First-principles data

We ran PBE+D3 on MgSnZn2O4 (P-42m) (+0.8% uniaxial strain along [001]) (remark: doubtful) and found that its directional harmonic mean hole mass ⟨1/mh*⟩⁻¹ is 1.700 m₀.

We ran r2SCAN meta-GGA on AlHf2LiO6 (#123) (remark: doubtful) and found that its directional harmonic mean hole mass ⟨1/mh*⟩⁻¹ is 1.903 m₀.

We ran GGA-PBE on BeCd2ZnSe4 (Pm) and found that its directional harmonic mean hole mass ⟨1/mh*⟩⁻¹ is 0.275 m₀.

We ran RPBE on N8PbSi5 (#6) (remark: doubtful) and found that its directional harmonic mean hole mass ⟨1/mh*⟩⁻¹ is 1.957 m₀.